DFT results

When the reaction Br* + H* → HBr(g) (recombinative desorption) at the two atoms of one dimer (Si-Br and Si-H) on otherwise H-terminated Si(001)-(2×1) (surface cell area 2.36 nm²) is calculated with RPBE//r2SCAN+rVV10 (remark: r2SCAN+rVV10 missed its lab check on barriers; a lower path may exist), the Ea is 2.68 eV, the reverse reaction barrier relative to the adsorbed product state is 0.16 eV and the overall kinetic barrier for reaction and desorption (largest cumulative climb between any state and a later one) is 2.68 eV.
When the reaction OH* + aniline → NHPh* + H2O on W native oxide, modeled as a-WO₃ with 4.1 OH/nm² (1.46 nm² surface unit cell) is calculated with HSE06-D3(BJ)//r2SCAN+rVV10 (remark: r2SCAN+rVV10 missed its lab check on barriers; from a constrained structure, not a true saddle; one patch of a glass that a learned potential made), the ETS − EIS, with the adsorbed state as initial state (IS) is 1.69 eV and the transition-state level, with the zero of energy at the separated reactants is 0.58 eV.
When the reaction NH2* + nPrCOOH → C4H7O2* + NH3 (nPrCOOH = butanoic acid) on NH₂/NH-terminated amorphous Si₃N₄ (4.3 NH₂/nm², 4.3 NH/nm²) (1.16 nm² surface unit cell) is calculated with optB88-vdW//r2SCAN+rVV10 (remark: r2SCAN+rVV10 missed its lab check on barriers; its edge-sharing tetrahedra may be unusually reactive; one patch of a glass that a learned potential made; the slab has a lower form), the ETS − EIS, with the adsorbed state as initial state (IS) is 0.88 eV and the transition-state level, with the zero of energy at the separated reactants is -0.30 eV.
When the reaction GeH4(g) → GeH3* + H* (dissociative adsorption) at the two atoms of one dimer (bare Si and bare Si) on bare Si(001)-2×1 surface with one Ge atom occupying the closest equivalent top-layer position that has no bond to the site (surface cell area 2.36 nm²) is calculated with rev-vdW-DF2//r2SCAN+rVV10 (remark: r2SCAN+rVV10 missed its lab check on barriers), the surface reaction barrier from the adsorbed reactant, E_act is 0.44 eV, the ΔE‡ measured from the infinitely separated reactants is -0.03 eV, the reverse activation energy is 2.12 eV and the overall kinetic barrier (largest cumulative energy climb between any state and a later one) is 0.44 eV.
When the etch step *Hf + *OH + HF(g) → *Hf-F + H2O(g) (HF turning OH into H2O; once the site has reacted with 1 HF) on bare amorphous HfO2 (1.19 nm² cell) is calculated with HSE06-D3(BJ)//r2SCAN+rVV10 (remark: not checked against measurements; one patch of a glass that a learned potential made), the forward activation barrier starting from the adsorbed reactant is 0.18 eV, the relative energy of the transition state, with the separated reactants as zero is -0.29 eV, the activation energy of the reverse reaction, measured from the adsorbed products is 0.25 eV and the overall barrier height with desorption, max(Ej − Ei) for state j after state i is 0.51 eV.
We ran rev-vdW-DF2//r2SCAN+rVV10 on the reaction Si-H* + MoO2Cl2 → Si-MoO2Cl* + HCl (ligand exchange on a hydrogen-ended surface) on 4H-SiC(0001), with one H on each top Si atom (0.98 nm² cell) (remark: not checked against measurements; a spin crossing wasn't calculated; on the hexagonally stacked one of this polytype's two terraces; the saddle covers only part of the step) and found that its surface reaction barrier from the adsorbed reactant, E_act is 1.09 eV and its ΔE‡ measured from the infinitely separated reactants is 0.85 eV.
When the reaction Si-C + HF → Si-F + H-C of one molecule with one Si-C bond in amorphous SiBCN containing 8 atomic percent hydrogen (modeled as Si₂₈B₂₄N₅₄C₈H₁₀) (via the lowest-energy TS located among the bonds studied) is calculated with r2SCAN on r2SCAN+rVV10 geometries (remark: barely checked against measurements; the glass is a bond-switching model; this glass's gap and easiest reactions may be those of defects; probably about 0.2 eV too low, to judge by coupled cluster on molecules; the molecule may have easier ways to react; the attacked bond doesn't fully break), the barrier to reaction from the molecule's energetically most favourable state beside the bond is 0.19 eV.
We ran RPBE//r2SCAN+rVV10 on the reaction B2H6(g) → BH3* + BH3(g) (dissociative adsorption) at the two atoms of one dimer (bare Ge and bare Ge) on otherwise Cl-covered Ge(001)-2×1 (2.56 nm² cell) (remark: r2SCAN+rVV10 missed its lab check on barriers; the products lie above the transition state; the saddle covers only part of the step) and found that its surface reaction barrier from the adsorbed reactant, E_act is 0.95 eV, its ΔE‡ measured from the infinitely separated reactants is 0.94 eV and its overall kinetic barrier for reaction and desorption (largest cumulative climb between any state and a later one) is 1.16 eV.
When the reaction C3H9Si* + H2 → C3H10Si + H* at a full inhibitor layer of (diethylamino)trimethylsilane (bound by SiMe3(NEt2) + H* → SiC3H9* + C4H11N; 2.8 per nm²) on a-SiO₂ with a surface OH coverage of 4.1 per nm² (1.45 nm² surface unit cell) is calculated with HSE06-D3(BJ)//r2SCAN+rVV10 (remark: r2SCAN+rVV10 missed its lab check on layers' densities and losses; one patch of a glass that a learned potential made; the slab has a lower form), the ETS − EIS, with the adsorbed state as initial state (IS) is 2.49 eV, the transition-state level, with the zero of energy at the separated reactants is 2.45 eV, the reaction energy from the separated reactants to the adsorbed products is 0.74 eV, the reaction energy to the fully separated products, referenced to the separated reactants is 1.21 eV and the reaction energy for desorption of the gaseous product is 0.46 eV.
When the reaction BuPO3H2 → O2P(OH)Bu* + H* (by O-H scission; BuPO3H2 = butylphosphonic acid) on hydroxylated m-ZrO₂(1̄11) slab carrying 4.5 bridging OH per nm² (1.33 nm² surface unit cell) is calculated with HSE06-D3(BJ)//r2SCAN+rVV10 (remark: r2SCAN+rVV10 missed its lab check on barriers; a lower path may exist; includes a rearrangement of the surface), the ETS − EIS, with the adsorbed state as initial state (IS) is 0.00 eV.
We ran RPBE//r2SCAN+rVV10 on the reaction O-H* + SiMe2(NMe2)2 → O-SiMe2(NMe2)* + HNMe2 (SiMe2(NMe2)2 = bis(dimethylamino)dimethylsilane) on disordered RuO2 layer on Ru(0001), with 3.8 OH per nm² (a model of ruthenium's native oxide) (1.57 nm² cell) (remark: r2SCAN+rVV10 missed its lab check on barriers; a higher saddle may lie on the way; includes a change of the surface's moments; includes a rearrangement of the surface; its electronic state is in doubt; one patch of a glass that a learned potential made) and found that its ETS − EIS, with the adsorbed state as initial state (IS) is 1.08 eV.
When the reaction O-H* + SiMe2Cl2 → O-SiMe2Cl* + HCl (SiMe2Cl2 = dichlorodimethylsilane) on amorphous Al2O3 with 7.2 OH per nm² (1.11 nm² cell) is calculated with optB88-vdW//r2SCAN+rVV10 (remark: r2SCAN+rVV10 missed its lab check on barriers; one patch of a glass that a learned potential made; the slab has a lower form), the ETS − EIS, with the adsorbed state as initial state (IS) is 0.02 eV and the transition-state level, with the zero of energy at the separated reactants is -0.97 eV.
When the reaction [C6H5N]H* + ZnEt2 → [C6H5N]ZnEt* + C2H6 (ZnEt2 = diethylzinc) at a full inhibitor layer of aniline (bound by aniline → C6H6N* + ½ H2; 2.6 per nm²) on pristine Mo(110) (1.54 nm² surface unit cell) is calculated with optB88-vdW//r2SCAN+rVV10 (remark: not checked against measurements; its electronic state is in doubt), the ETS − EIS, with the adsorbed state as initial state (IS) is 1.60 eV and the reaction energy from the separated reactants to the adsorbed products is -1.22 eV.
When the reaction thiophene → C4H4S* (with its ring open) on pristine W(110) (1.13 nm² surface unit cell) is calculated with RPBE//r2SCAN+rVV10 (remark: r2SCAN+rVV10 missed its lab check on barriers; the saddle may be that of another motion), the ETS − EIS, with the adsorbed state as initial state (IS) is 0.08 eV and the transition-state level, with the zero of energy at the separated reactants is -1.24 eV.
When the etch step (*NH)2(*O)Si(OH) + HF(g) → (*NH)2SiF(OH) + *OH (HF breaking the Si-O back bond, with a neighbouring group of the surface as the proton's relay) on amorphous Si₂N₂O with NH₂, OH and NH surface densities of 1.7, 3.4 and 3.4 nm⁻², respectively (at the Si atom initially bonded to two O (1.62, 1.66 Å) and two N (1.70, 1.73 Å), 1.66 Å bond cleaved, 1.18 nm² surface cell) is calculated with r2SCAN+rVV10 (remark: this method missed its lab check on barriers; a higher saddle may lie on the way; its edge-sharing tetrahedra may be unusually reactive; one patch of a glass that a learned potential made; one site of one small amorphous model; the saddle covers only a later part of the step; the surface is metastable, as it has a lower form), the E(TS) − E(adsorbed reactants) is 2.21 eV and the transition-state energy minus the sum of the isolated reactant energies is 1.69 eV.
We ran r2SCAN+rVV10 on the reaction Ru(dmbd)(CO)3 → C9H9O3Ru* + H* (dissociative adsorption; dmbd = 2,3-dimethylbutadiene) on pristine Ru(0001) surface (surface cell area 1.01 nm²) (remark: this method missed its lab check on barriers; a lower path may exist) and found that its surface reaction barrier from the adsorbed reactant, E_act is 1.31 eV and its ΔE‡ measured from the infinitely separated reactants is -2.68 eV.
We ran r2SCAN+rVV10 on the reaction Zn(CH3)2(g) → ZnCH3* + CH3* (dissociative adsorption; ZnCH3 goes to the Ga atom and CH3 to the As atom) at the two atoms of one dimer (bare Ga and bare As) on bare GaAs (001) face with the α variant of the centered 4×4 reconstruction (central dimer of the block, 1.28 nm² surface cell) (remark: this method missed its lab check on barriers; a barrierless path may exist; a lower path may exist) and found that its surface reaction barrier from the adsorbed reactant, E_act is 0.56 eV, its ΔE‡ measured from the infinitely separated reactants is 0.10 eV, its reverse barrier relative to an intermediate state is 1.28 eV and its overall kinetic barrier (largest cumulative energy climb between any state and a later one) is 0.56 eV.
When the ligand transfer Cl* + Hhfac → hfac* + HCl, which hands hfac to a top Mg atom (originally bonded to 5 Cl) on (101̄4) surface of MgCl₂ (surface unit cell of 1.56 nm²) is calculated with rev-vdW-DF2//r2SCAN+rVV10 (remark: r2SCAN+rVV10 missed its lab check on barriers; a higher saddle may lie on the way; a lower path may exist; the barrier may be largely the molecule's release from another site; the saddle may be that of another motion), the forward activation barrier starting from the adsorbed reactant is 0.71 eV, the relative energy of the transition state, with the separated reactants as zero is 0.03 eV, the activation energy of the reverse reaction, measured from the adsorbed products is 0.13 eV and the overall barrier height with desorption, max(Ej − Ei) for state j after state i is 0.76 eV.
We ran optB88-vdW//r2SCAN+rVV10 on the reaction [C6H6N]* + TiCl4 → Cl* + [C6H6N]TiCl3 at a full inhibitor layer of aniline (bound by aniline → C6H6N* + ½ H2; 4.5 per nm²) on clean TiN (100) facet (1.78 nm² surface unit cell) (remark: not checked against measurements; from a constrained structure, not a true saddle; its electronic state is in doubt; the true top may be higher) and found that its ETS − EIS, with the adsorbed state as initial state (IS) is 2.55 eV.
We ran r2SCAN+rVV10 on the reaction OMe* + H* → MeOH (ligand's removal by adsorbed hydrogen; following MeOH → OMe* + H*) on pristine Rh(111) surface (surface cell area 0.99 nm²) (remark: not checked against measurements; r2SCAN+rVV10's magnetism here may be an artefact) and found that its Ea is 1.09 eV and its reverse reaction barrier relative to the adsorbed product state is 0.88 eV.
When the reaction Ga-O + H2 → Ga-H + H-O of one molecule with one Ga-O bond in amorphous InGaZnO4 (at one 1.89 Å bond picked for a low transition state, with the attacked Ga bonded to 5 O, and the leaving O to 2 Ga and 1 Zn at angles of 96° and 149° to the bond) is calculated with r2SCAN on r2SCAN+rVV10 geometries (remark: barely checked against measurements; a learned potential made the glass; other bonds change too; probably about 0.2 eV too low, to judge by coupled cluster on molecules; the search is unsure in glasses with a metal; reducing the cations instead may be far more favourable; includes the molecule's move from another atom, where it may react more easily; the attacked bond doesn't fully break), the barrier to reaction from the molecule's energetically most favourable state beside the bond is 0.12 eV.
When the reaction Sc-O + H2O → Sc-OH + H-O of one molecule with one Sc-O bond in amorphous Sc2O3 (at the bond with the lowest transition state found) is calculated with PBE0-D3(BJ) on r2SCAN+rVV10 geometries (remark: barely checked against measurements; a learned potential made the glass; probably about 0.2 eV too low, to judge by coupled cluster on molecules; the search is unsure in glasses with a metal; the molecule may have easier ways to react; the attacked bond doesn't fully break), the barrier to reaction from the molecule's energetically most favourable state beside the bond is 0.65 eV.
When the reaction Ru(dmpd)2 → C14H21Ru* + H* (by C-H scission; Ru(dmpd)2 = bis(2,4-dimethylpentadienyl)ruthenium) on a-MoO₃ with 4.1 OH/nm² (Mo native oxide model) (1.46 nm² surface unit cell) is calculated with optB88-vdW//r2SCAN+rVV10 (remark: r2SCAN+rVV10 missed its lab check on barriers; a structure isn't fully relaxed; from a constrained structure, not a true saddle; includes a surface proton's move; its electronic state is in doubt; one patch of a glass that a learned potential made), the ETS − EIS, with the adsorbed state as initial state (IS) is 1.85 eV.
When the reaction Si-O + NH3 → Si-NH2 + H-O of one molecule with one Si-O bond in methyl-terminated OSG (SiCOH) with Me/Si = 1.0 (Si₂₂C₂₂O₃₃H₆₆ cell) (via the lowest-energy TS located among the bonds studied) is calculated with r2SCAN+rVV10 (remark: barely checked against measurements; the glass is a bond-switching model; probably about 0.2 eV too low, to judge by coupled cluster on molecules), the barrier to reaction from the molecule's energetically most favourable state beside the bond is 1.20 eV.